DFT results

- ordered Hf0.5Zr0.5O2 (Pc), aluminum substituting for hafnium adjacent to nitrogen substituting for oxygen, polar orthorhombic phase, Hf and Zr in alternate (001) planes, charge +3, spin 1/2, on the O site with 2 Hf and 1 Zr at a mean 2.11 Å, about C1 symmetry, nucleus: O with 1 Al at 1.89 Å, 1 Hf at 2.15 Å and 2 Zr at 2.23 to 2.28 Å, 2.61 Å from the atom with the most spin: DD-PBE0 on HSE06 geometries ¹⁷O A_iso -0.75 MHz, electron–nuclear dipolar coupling constant T for ¹⁷O (A∥ = A_iso + 2T) -1.97 MHz, ¹⁷O nuclear quadrupole coupling e²Qq/h -1.84 MHz, N↑ − N↓ in the atom's Voronoi cell 0.010 electrons